formula, symmetry, functional, remark, ΔHf [eV/atom]
Ba2TaNbO6, P4/mmm, N12, -, -2.85
MgAu₅P, P4/mmm, LAK, doubtful: it includes the strain energy of another functional's geometry, -0.02